Relaxed structures from a DFT study of the In vacancy at the P core of the perfect 60° dislocation in InP (F-43m)

They can include metastable forms and reference structures, such as a clean host or a free molecule. Learned potentials proposed many of the starting structures, and made any amorphous part.

The defect in the dipole's cell (In287P288, charge -1), relaxed in r2SCAN:
575
Lattice="19.6787 -20.5315 -0.9592 23.5939 20.5315 0.4259 0 0 16.707" pbc="T T T"
P 25.76 -0.473 -0.281
P 23.94 -3.854 0.009
In 19.019 -2.999 0.022
In 26.349 -2.991 -0.006
In 23.981 -16.657 0.135
In 24.123 -6.416 0.133
P 16.668 -3.877 0.145
P 31.583 -3.566 0.11
P 21.523 -17.544 0.156
In 16.823 -16.713 0.228
P 24.143 -14.089 0.196
In 19.358 -13.26 0.236
In 26.59 -13.255 0.22
P 26.647 -10.666 0.206
In 21.788 -9.828 0.209
In 29.082 -9.798 0.249
P 21.718 -7.266 0.169
P 29.096 -7.183 0.171
In 16.905 -6.415 0.241
In 31.525 -6.225 0.21
P 16.966 -14.161 0.305
P 19.389 -10.702 0.263
In 14.646 -9.922 0.333
P 14.58 -7.404 0.315
In 12.29 -3.079 0.412
In 34.215 -2.898 0.398
P 12.248 -10.733 0.49
P 42.152 -0.485 0.524
In 9.889 -6.507 0.593
In 37.492 0.422 0.578
P 7.476 -7.289 0.705
P 9.94 -3.998 0.688
P 35.016 -0.422 0.665
P 38.01 2.943 0.732
In 5.402 -2.925 0.808
In 8.728 0.326 0.796
In 35.86 7.284 0.849
In 33.448 4.051 0.91
P 6.143 -0.45 0.974
In 1.329 0.454 1.018
P 31.091 3.164 1.046
P 33.441 6.555 0.966
P 9.207 2.871 1.129
In 28.664 7.36 1.149
In 31.044 10.72 1.06
P 12.763 -0.661 1.244
In 11.795 3.568 1.224
P 28.645 9.888 1.17
In 26.367 14.145 1.241
P 11.768 6.242 1.307
P 26.314 6.421 1.29
In 14.176 7.192 1.332
P 14.209 9.817 1.275
P 21.483 9.784 1.331
In 16.645 10.658 1.326
In 23.883 10.674 1.282
P 16.734 13.246 1.322
P 23.97 13.232 1.307
In 19.182 14.079 1.346
P 26.584 16.693 1.315
In 26.432 3.874 1.353
P 19.083 6.343 1.394
In 21.488 7.216 1.369
P 19.415 16.642 1.403
In 21.878 17.527 1.388
P 16.744 2.913 1.453
P 24.091 2.95 1.482
In 19.173 3.764 1.489
P 29.319 -0.424 1.744
In 17.074 0.363 1.667
P 22.126 -0.474 1.811
In 24.494 0.42 1.761
In 31.427 0.848 2.026
P 20.267 -3.862 2.125
P 27.685 -3.804 2.113
In 22.649 -2.998 2.066
In 30.127 -2.898 2.141
P 25.381 -7.249 2.23
In 27.802 -6.382 2.243
P 14.782 -0.774 2.228
P 17.952 -17.598 2.306
In 20.37 -16.678 2.256
P 20.534 -14.118 2.319
In 22.951 -13.245 2.292
P 22.999 -10.677 2.297
P 30.279 -10.727 2.349
In 25.42 -9.825 2.291
P 18.103 -7.288 2.333
P 32.736 -7.166 2.32
In 20.483 -6.413 2.251
In 15.816 -13.266 2.399
P 15.814 -10.729 2.44
In 18.192 -9.837 2.351
In 35.211 -6.399 2.448
P 13.322 -4.287 2.402
In 15.565 -3.223 2.364
In 13.415 -6.755 2.466
P 35.402 -3.818 2.492
In 37.924 -3.007 2.538
In 11.03 -9.947 2.592
In 41.042 0.405 2.629
P 11.001 -7.446 2.654
P 38.583 -0.501 2.661
In 6.306 -6.439 2.803
In 8.8 -3.164 2.786
In 34.064 0.672 2.794
In 36.956 3.907 2.834
P 6.4 -3.906 2.887
P 37.016 6.433 2.926
P 9.567 -0.707 3.002
In 4.947 0.466 3.03
P 34.561 3.154 2.977
P 2.473 -0.439 3.085
In 29.906 4.03 3.145
In 32.25 7.351 3.069
P 32.204 9.859 3.134
P 11.743 -0.97 3.236
P 5.483 2.995 3.175
In 8.001 3.779 3.206
P 29.86 6.537 3.222
P 8.105 6.373 3.267
In 13.007 10.735 3.348
In 27.452 10.719 3.269
P 27.502 13.256 3.319
P 27.634 3 3.446
In 10.566 7.176 3.366
In 25.1 7.265 3.38
P 17.864 9.797 3.421
P 25.073 9.816 3.362
In 20.285 10.651 3.419
P 20.377 13.218 3.429
In 22.797 14.099 3.402
In 25.463 17.579 3.413
P 13.115 2.871 3.525
P 15.442 6.364 3.451
P 22.72 6.373 3.459
In 17.865 7.218 3.475
P 23.036 16.654 3.464
P 20.469 2.941 3.6
In 15.542 3.778 3.558
In 22.855 3.814 3.552
In 20.813 0.395 3.841
In 28.064 0.492 3.787
P 18.41 -0.485 3.857
P 25.746 -0.477 3.875
P 23.93 -3.852 4.174
In 19.055 -2.979 4.206
In 26.34 -2.993 4.162
In 13.671 0.456 4.234
P 21.532 -17.549 4.336
In 23.994 -16.678 4.321
P 21.715 -7.267 4.338
P 29.096 -7.19 4.346
In 24.119 -6.413 4.305
P 31.583 -3.57 4.286
In 16.82 -16.712 4.401
P 24.147 -14.106 4.377
In 19.354 -13.259 4.412
In 26.595 -13.275 4.398
P 19.384 -10.701 4.434
P 26.649 -10.681 4.383
In 21.783 -9.829 4.383
In 29.082 -9.807 4.421
In 31.524 -6.229 4.386
In 12.108 -3.321 4.376
P 16.962 -14.161 4.472
In 16.929 -6.5 4.466
P 16.76 -3.966 4.452
In 14.64 -9.932 4.567
P 14.579 -7.414 4.602
In 34.215 -2.9 4.575
P 12.238 -10.732 4.671
P 42.178 -0.487 4.704
In 9.838 -6.607 4.757
P 35.012 -0.423 4.843
In 37.488 0.421 4.757
P 7.424 -7.335 4.878
P 9.795 -4.111 4.872
P 38.007 2.942 4.909
In 5.396 -2.939 5.004
In 35.855 7.284 5.031
P 6.041 -0.442 5.111
In 33.446 4.051 5.088
P 33.437 6.555 5.143
In 8.557 0.334 5.157
In 1.37 0.445 5.2
P 31.088 3.165 5.221
In 31.021 10.682 5.24
P 9.204 2.878 5.302
In 28.656 7.343 5.325
P 28.624 9.867 5.347
In 26.366 14.146 5.42
In 26.43 3.868 5.527
P 11.768 6.263 5.493
P 26.306 6.413 5.465
In 14.19 7.199 5.531
In 21.514 7.239 5.547
P 14.211 9.82 5.453
P 21.492 9.802 5.507
In 16.649 10.662 5.505
In 23.892 10.682 5.458
P 16.736 13.248 5.498
P 23.97 13.238 5.483
In 19.186 14.08 5.521
P 26.576 16.693 5.492
In 11.765 3.624 5.571
P 19.11 6.38 5.576
P 19.421 16.643 5.578
In 21.887 17.529 5.563
P 16.847 2.947 5.683
P 24.088 2.951 5.653
In 19.253 3.814 5.685
P 29.312 -0.424 5.913
In 24.495 0.42 5.919
P 22.127 -0.472 5.955
In 17.267 0.407 5.99
In 22.668 -2.992 6.245
In 31.421 0.848 6.197
P 20.293 -3.859 6.304
P 27.68 -3.801 6.283
In 30.123 -2.897 6.314
P 14.897 -0.5 6.293
In 20.367 -16.679 6.43
P 25.378 -7.248 6.402
In 20.5 -6.413 6.427
In 27.798 -6.379 6.414
P 17.947 -17.594 6.481
P 20.53 -14.118 6.494
In 22.948 -13.244 6.463
P 22.996 -10.676 6.47
P 30.28 -10.719 6.526
In 18.21 -9.861 6.545
In 25.418 -9.826 6.462
P 18.136 -7.318 6.547
P 32.738 -7.161 6.496
In 15.498 -3.023 6.462
In 15.823 -13.299 6.581
P 15.84 -10.77 6.627
In 35.214 -6.395 6.625
P 13.186 -3.954 6.594
In 13.353 -6.492 6.65
P 35.407 -3.816 6.669
In 37.931 -3.006 6.714
In 11.052 -9.908 6.775
P 11.004 -7.397 6.844
P 38.586 -0.499 6.836
In 41.047 0.407 6.799
In 6.314 -6.417 6.982
In 8.828 -3.013 6.977
P 9.779 -0.689 7.041
In 34.057 0.669 6.972
In 36.952 3.902 7.012
P 6.445 -3.888 7.07
P 37.014 6.427 7.103
P 34.557 3.152 7.154
In 32.258 7.367 7.247
P 2.507 -0.444 7.278
In 5.007 0.434 7.276
In 29.909 4.036 7.322
P 32.222 9.879 7.312
P 5.504 2.979 7.362
In 8.024 3.769 7.409
P 29.868 6.545 7.399
In 27.457 10.728 7.448
P 8.111 6.366 7.452
P 25.079 9.826 7.541
In 13.009 10.743 7.527
P 27.509 13.265 7.495
P 27.637 3.005 7.621
P 15.448 6.359 7.638
P 22.736 6.392 7.639
In 10.565 7.189 7.561
In 25.114 7.277 7.56
P 17.866 9.803 7.6
In 20.288 10.656 7.597
P 20.378 13.222 7.607
In 22.798 14.1 7.58
P 23.036 16.655 7.642
In 25.463 17.581 7.594
P 13.137 2.789 7.719
In 15.542 3.765 7.747
In 22.89 3.838 7.737
In 17.87 7.224 7.657
P 20.515 2.962 7.793
P 25.744 -0.473 8.044
In 20.935 0.422 8.04
In 28.063 0.495 7.959
P 18.566 -0.458 8.094
In 26.347 -2.988 8.34
P 23.939 -3.849 8.354
In 19.065 -2.982 8.375
In 13.719 0.297 8.431
P 21.531 -17.55 8.507
In 23.991 -16.671 8.487
P 24.144 -14.1 8.547
P 21.722 -7.266 8.52
P 29.094 -7.177 8.518
In 24.125 -6.413 8.483
P 16.722 -3.879 8.539
P 31.582 -3.564 8.461
In 16.821 -16.716 8.585
In 19.358 -13.267 8.596
In 26.591 -13.268 8.573
P 19.395 -10.711 8.629
P 26.648 -10.674 8.554
In 21.789 -9.829 8.563
In 29.077 -9.79 8.592
In 16.916 -6.426 8.616
In 31.525 -6.222 8.561
P 16.965 -14.165 8.665
In 14.641 -9.904 8.7
P 14.577 -7.38 8.692
P 12.246 -10.723 8.846
In 12.11 -3.214 8.787
In 34.216 -2.898 8.75
In 9.816 -6.581 8.949
P 42.174 -0.487 8.877
In 37.492 0.421 8.933
P 35.015 -0.421 9.019
P 7.413 -7.335 9.06
P 9.776 -4.09 9.053
P 38.007 2.943 9.088
In 5.391 -2.921 9.164
In 8.86 0.282 9.19
In 35.859 7.292 9.205
P 6.181 -0.476 9.329
In 33.446 4.055 9.265
P 33.44 6.561 9.32
P 11.633 -0.793 9.37
In 1.362 0.442 9.37
P 31.087 3.171 9.4
In 31.022 10.683 9.416
P 9.258 2.861 9.495
In 28.662 7.346 9.503
P 28.625 9.869 9.525
P 26.312 6.418 9.645
P 14.214 9.832 9.63
In 23.894 10.688 9.636
In 26.367 14.147 9.596
In 11.799 3.618 9.746
In 26.442 3.874 9.708
P 11.779 6.267 9.665
In 14.191 7.215 9.709
In 21.523 7.251 9.726
P 21.496 9.812 9.685
In 16.652 10.669 9.685
P 23.971 13.242 9.661
P 16.739 13.254 9.676
In 19.189 14.083 9.7
P 26.577 16.691 9.668
In 21.892 17.528 9.742
P 24.103 2.956 9.839
P 19.12 6.398 9.756
P 19.425 16.645 9.757
P 16.87 2.961 9.864
In 19.267 3.836 9.862
P 29.311 -0.42 10.089
In 24.529 0.425 10.112
P 22.169 -0.462 10.17
In 17.413 0.44 10.206
In 22.671 -2.99 10.423
In 31.422 0.851 10.366
P 20.293 -3.856 10.479
P 27.682 -3.799 10.463
In 30.124 -2.893 10.491
P 15.104 -0.473 10.478
In 20.374 -16.683 10.605
In 22.955 -13.246 10.641
P 23.003 -10.677 10.648
In 25.423 -9.824 10.639
P 25.382 -7.246 10.58
In 20.495 -6.407 10.602
In 27.802 -6.377 10.594
In 15.568 -2.996 10.648
P 17.955 -17.602 10.657
P 20.538 -14.123 10.674
P 30.275 -10.697 10.692
In 18.196 -9.831 10.712
P 18.115 -7.281 10.701
P 32.738 -7.154 10.672
In 15.815 -13.258 10.754
P 15.816 -10.72 10.797
In 13.419 -6.641 10.826
In 35.214 -6.393 10.803
P 13.35 -4.151 10.77
P 35.406 -3.814 10.845
In 37.93 -3.006 10.89
In 11.046 -9.914 10.951
P 11.018 -7.407 11.007
P 38.588 -0.501 11.012
In 41.05 0.401 10.977
In 34.057 0.674 11.145
In 6.291 -6.443 11.167
In 8.746 -3.159 11.181
In 36.953 3.912 11.188
P 6.355 -3.914 11.259
P 34.558 3.157 11.331
P 37.015 6.439 11.28
P 2.503 -0.443 11.447
In 4.996 0.442 11.388
In 32.259 7.365 11.426
P 9.423 -0.687 11.535
P 5.492 2.982 11.525
In 29.912 4.038 11.505
P 32.219 9.875 11.488
P 11.625 -0.897 11.588
In 8.01 3.754 11.572
P 8.109 6.362 11.614
P 29.869 6.546 11.579
In 27.453 10.719 11.627
In 10.553 7.216 11.712
In 25.114 7.276 11.738
P 25.075 9.823 11.72
In 13.008 10.75 11.703
P 27.489 13.254 11.678
P 27.64 3.006 11.805
P 15.449 6.382 11.812
P 22.736 6.394 11.818
In 17.87 7.233 11.837
P 17.87 9.811 11.779
In 20.291 10.661 11.777
P 20.382 13.226 11.786
In 22.803 14.103 11.761
P 23.045 16.657 11.823
In 25.476 17.579 11.774
P 13.125 2.874 11.913
In 15.55 3.791 11.923
In 22.888 3.841 11.916
P 20.513 2.967 11.975
In 28.074 0.497 12.146
P 25.757 -0.47 12.241
P 18.612 -0.452 12.324
In 20.961 0.435 12.255
P 23.938 -3.848 12.535
In 26.347 -2.988 12.521
In 13.743 0.397 12.527
P 31.581 -3.563 12.639
In 19.079 -2.976 12.563
P 21.532 -17.55 12.686
In 16.822 -16.713 12.75
In 23.993 -16.677 12.663
P 24.15 -14.104 12.725
In 26.599 -13.27 12.741
P 26.651 -10.676 12.732
In 21.788 -9.825 12.734
P 21.721 -7.264 12.692
P 29.095 -7.181 12.699
In 24.124 -6.411 12.659
In 31.524 -6.222 12.74
P 16.744 -3.875 12.738
In 12.079 -3.221 12.746
P 16.967 -14.162 12.821
In 19.357 -13.257 12.764
P 19.39 -10.699 12.788
In 29.081 -9.798 12.776
In 16.92 -6.414 12.798
In 14.642 -9.892 12.912
P 14.583 -7.37 12.941
In 34.214 -2.897 12.926
P 12.247 -10.715 13.026
In 9.846 -6.591 13.118
P 42.179 -0.488 13.057
In 37.488 0.422 13.105
P 7.433 -7.328 13.233
P 9.795 -4.099 13.241
P 35.012 -0.42 13.193
P 38.009 2.943 13.259
In 5.398 -2.929 13.388
In 33.449 4.058 13.444
In 35.861 7.299 13.385
P 6.053 -0.433 13.516
In 1.37 0.444 13.546
P 33.443 6.564 13.5
P 31.091 3.173 13.581
In 31.028 10.689 13.594
In 8.573 0.373 13.705
P 9.211 2.908 13.676
In 28.662 7.349 13.682
P 28.631 9.872 13.703
P 11.753 6.327 13.815
P 26.312 6.419 13.824
P 14.212 9.838 13.806
In 23.891 10.684 13.816
P 23.972 13.239 13.843
In 26.367 14.149 13.783
In 26.437 3.874 13.888
P 19.107 6.378 13.932
In 14.181 7.219 13.886
In 21.508 7.24 13.904
P 21.492 9.803 13.864
In 16.65 10.669 13.863
P 16.739 13.254 13.854
In 19.188 14.083 13.878
P 19.423 16.645 13.934
P 26.578 16.696 13.863
In 21.888 17.528 13.918
P 16.826 2.947 14.034
P 24.098 2.953 14.019
In 11.79 3.701 13.976
In 19.222 3.807 14.035
P 29.316 -0.419 14.275
In 17.145 0.37 14.283
In 24.531 0.426 14.307
P 22.174 -0.467 14.374
P 27.683 -3.8 14.642
In 22.671 -2.996 14.609
In 31.425 0.854 14.556
P 20.294 -3.86 14.67
In 30.126 -2.894 14.671
In 15.501 -2.845 14.744
P 17.949 -17.593 14.832
In 20.369 -16.676 14.779
P 20.534 -14.115 14.845
In 22.952 -13.241 14.813
P 22.999 -10.673 14.823
In 25.421 -9.824 14.814
P 25.379 -7.246 14.757
In 20.5 -6.41 14.781
In 27.801 -6.379 14.773
P 14.794 -0.384 14.756
In 15.826 -13.294 14.925
P 30.279 -10.707 14.882
In 18.207 -9.837 14.886
P 18.126 -7.291 14.872
P 32.737 -7.157 14.851
P 13.235 -3.918 14.911
P 15.843 -10.765 14.961
In 13.364 -6.452 14.996
In 35.213 -6.393 14.98
P 35.404 -3.814 15.021
In 11.06 -9.894 15.132
In 37.927 -3.004 15.066
In 41.04 0.409 15.146
P 11.025 -7.383 15.195
P 38.582 -0.498 15.186
In 6.332 -6.412 15.342
In 34.061 0.67 15.324
P 6.482 -3.881 15.437
In 8.862 -2.986 15.354
In 36.957 3.904 15.363
P 9.892 -0.692 15.53
P 34.562 3.152 15.507
P 37.019 6.429 15.453
P 2.477 -0.44 15.642
In 4.957 0.457 15.626
In 32.263 7.377 15.604
P 5.485 2.993 15.716
In 29.912 4.043 15.681
P 32.231 9.889 15.666
In 8.002 3.803 15.751
P 8.108 6.392 15.805
P 29.873 6.552 15.756
In 27.459 10.731 15.804
P 13.01 2.62 15.94
In 10.571 7.201 15.911
In 25.106 7.272 15.915
P 25.081 9.824 15.896
In 13.009 10.747 15.882
P 27.524 13.269 15.853
In 22.792 14.095 15.938
P 27.641 3.007 15.981
In 15.337 3.687 16.028
P 15.418 6.318 15.975
P 22.727 6.381 15.993
In 17.832 7.194 16.005
P 17.857 9.782 15.954
In 20.276 10.644 15.953
P 20.373 13.212 15.963
P 23.029 16.651 16.001
In 25.452 17.579 15.956
P 20.483 2.946 16.144
In 22.864 3.823 16.091
In 28.075 0.499 16.328
P 18.484 -0.489 16.409
In 20.859 0.406 16.405
